Computed values

rVV10 predicts that TiMoReS6 in P3m1 has a DOS within ~0.2 eV of E_F of 0.463 states/eV per atom and a largest on-site spin moment of 0.279 Bohr magnetons.